Calculated properties

Q: What does HSE06 ΔSCF on r2SCAN+rVV10 geometries give for a surface Ga atom (bonded to 3 As, and to O of the adsorbate; 0.5 Å below the adsorbate-free surface's top heavy atom; one of 2 alike) beside intact adsorbed O2 on bare (110) face of GaAs (coverage 0.74 per nm²) (remark: its lab check passed, but had no case like this; a bond of the surface opens)?
A: The Ga 2p3/2 core-level shift with respect to the substrate line is 0.28 eV.